At the r²SCAN level, Ga$_{3}$AlNAs$_{3}$ (R3m, rhombohedral) shows a reflectance R at λ = 589 nm of 28.87 %, a RI at 589 nm of 3.286, an absorption index k at 589 nm of 0.329, a RI at 193 nm of 1.744 and an absorption index k at 193 nm of 2.554. According to SCAN+rVV10, HfTi$_{2}$P$_{4}$ (Immm, orthorhombic) has a calculated energy band gap of 0.00 eV. According to r²SCAN+D3(BJ)+SOC, Zn3Al4Ga (R-3m) (+1.2% shear strain between [1-100] and [11-20]) has a DOS within ~0.2 eV of E$_{F}$ of 0.329 states/eV per atom, an E(ε) − E(0) of 0.158 meV per atom and a τ$_{shear}$ of 0.269 GPa. At the SevenNet-l3i5 (machine-learned potential) level, VFe5Al4 (P4/mmm) (remark: without LO-TO splitting) shows an ω$_{max}$(Γ) of 359 cm⁻¹. At the PET-OMat-S (machine-learned potential) level, Hf$_{5}$NbCo$_{4}$ (P4/mmm, tetragonal) shows a single-crystal elastic constant C44 of 58.04 GPa, a Hill-averaged Poisson ratio of 0.347, a polycrystalline longitudinal elastic wave velocity v$_{l}$ of 4.160 km s⁻¹, a transverse sound velocity v$_{t}$ of the polycrystalline aggregate of 2.011 km s⁻¹ and a θ$_{D}$^el of 263.8 K. According to r²SCAN, Cd5SSeTe3 (R3m) has an atomic volume of 31.9 A^3/atom. At the PET-OMat-S (machine-learned potential) level, Sc4CoAg2Ga (R-3m) shows a K$_{0}$ of 86 GPa. At the PBEsol level, Ba$_{5}$As$_{2}$OTe (P4/mmm, tetragonal) shows an atomic volume of 34.9 A^3/atom. At the r²SCAN+D3(BJ) level, yttrium oxide iodide (YOI) (R$\bar{3}$m, rhombohedral) (+1.2% biaxial strain in the (0001) plane) shows a directional harmonic mean hole mass ⟨1/m$_{h}$*⟩⁻¹ of 0.769 mₑ, an E(ε) − E(0) of 2.745 meV per atom and a direction-averaged in-plane stress σ$_{ip}$ (positive for tension) of 1.627 GPa. At the r²SCAN level, CrV$_{2}$ZnN (P4/mmm, tetragonal) (remark: doubtful; without LO-TO splitting) shows an ω$_{max}$(Γ) of 703 cm⁻¹. At the PBEsol+SOC level, Sr$_{3}$HfMn$_{2}$O$_{9}$ (P$\bar{3}$m1, trigonal) shows a largest local spin magnetic moment μ$_{spin}$ of 2.554 μB and a maximum absolute m$_{orb}$ over all atomic sites of 0.025 μB. At the AK13 level, alpha-cristobalite germanium oxide (P4$_{1}$2$_{1}$2, tetragonal) shows an average electron effective mass of 0.67 mₑ. According to HSE06, Ca$_{2}$Ga$_{2}$O$_{5}$ (Ima2, orthorhombic) (+1% biaxial strain in the (001) plane) has a calculated direct gap E$_{g}$,dir of 3.775 eV. At the AM05 level, Hf$_{3}$FeRh$_{2}$ (P4/mmm, tetragonal) (+1.2% biaxial strain in the (001) plane) shows a DOS within ~0.2 eV of E$_{F}$ of 0.768 states/eV per atom, a degree of spin polarisation around E$_{F}$ of 19.62 % and a largest local spin magnetic moment μ$_{spin}$ of 0.936 μB. According to PBEsol, Fe3Ir5CoNi (Pm) has a net magnetic moment μ of 0.68 μ_B/atom. At the mTASK level, Mn$_{4}$GaC$_{2}$As (P$\bar{6}$m2, hexagonal) (at 4.5 GPa) shows a net magnetic moment μ of 1.36 μ_B/atom. According to r²SCAN+SOC, TiAl$_{2}$ (P6$_{4}$22, hexagonal) has a calculated energy band gap of 0.00 eV. At the PBEsol level, ordered Ga$_{0.2}$Al$_{0.8}$N (Imm2, orthorhombic) (on the lattice of InAl4N5) shows a K$_{0}$ of 154 GPa. According to evGW0@r²SCAN, C$_{2}$N$_{2}$S (Pbca, orthorhombic) (+1% biaxial strain in the (100) plane) has a calculated direct gap E$_{g}$,dir of 7.419 eV. At the HSE12s level, H$_{4}$NiO$_{2}$F$_{2}$ (C2/m, monoclinic) shows an optical absorption threshold at 10 per micron of 10.78 eV, a reflectance R at λ = 589 nm of 3.130 %, a RI at 589 nm of 1.430, an absorption index k at 589 nm of 0.000, a RI at 193 nm of 1.487 and an absorption index k at 193 nm of 0.000. At the LDA level, Cr2NbVO8 (Pmmm) shows a DOS within ~0.4 eV of E$_{F}$ of 0.376 states/eV per atom, a degree of spin polarisation around E$_{F}$ of 78.64 % and a largest local spin magnetic moment μ$_{spin}$ of 2.273 μB. According to rVV10+U, SrMg2NiF8 (P2/m) (spins parallel) has a largest local spin magnetic moment μ$_{spin}$ of 1.770 μB. According to r²SCAN, Ti$_{2}$CoAl$_{4}$ (Cm, monoclinic) has an E$_{f}$ of -0.29 eV/atom. At the LAK level, Ru2Ge (P63/mmc) shows a DOS within ~0.2 eV of E$_{F}$ of 0.773 states/eV per atom, a degree of spin polarisation around E$_{F}$ of -41.55 % and a largest local spin magnetic moment μ$_{spin}$ of 1.410 μB.